r2SCAN-D4//ωB97X-D3(BJ) run on reactant complex of the gas-phase protolysis Mo((CH3)3CN)2(N(CH3)2)2 + HCOOH → Mo((CH3)3CN)2(N(CH3)2)(HCOO) + HN(CH3)2, singlet (remark: not checked against measurements) finished: enthalpy at 298 K relative to the separated reactants = -48.7 kJ/mol
r2SCAN+rVV10 run on aniline adsorbed on amorphous Si3N4 with 4.3 F and 4.3 NH per nm², coverage 0.86 per nm², intact (remark: one small patch, and a learned potential made the glass; the surface is metastable, as it has a lower form) finished: deformation energy of the surface = 0.64 eV, deformation energy of the adsorbate = 0.05 eV, interaction energy of the deformed adsorbate and surface = -1.60 eV, nonlocal dispersion term of the adsorption energy = -0.43 eV
LAK ΔSCF on r2SCAN geometries run on Ga-Zn-O in the amorphous phase (Ga:Zn at. ratio 1:1), Zn atom (neighbours O at 1.97, 2.00 and 2.06 Å; H at 1.58 Å; nearest metal Zn at 2.78 Å; 1.58 Å from the defect) at an O vacancy holding one H (charge +1; as H on metal; the missing O was bonded to 1 Ga and 2 Zn; nearest metals Zn at 1.6 Å, Zn at 1.9 Å, Ga at 2.8 Å, Ga at 3.2 Å and Ga at 3.4 Å) (remark: not checked against measurements; a learned potential made the glass; includes a lasting rearrangement of the glass; without the cell's charged background, about 0.2 eV higher per unit of positive charge) finished: core-level Zn 2p binding-energy shift (relative to its element's mean in the defect-free film) = 0.35 eV
PBEsol + spin-orbit coupling + Landauer transport run on (33-62) twin boundary in WC-type WC (remark: the same calculation in r2SCAN missed its lab check on pure metals' clean boundaries) finished: specific resistance = 11.2 fΩ m², mean electron reflection probability = 75.5 %, Landauer conductance per area = 0.06762 ×10¹⁵ S/m²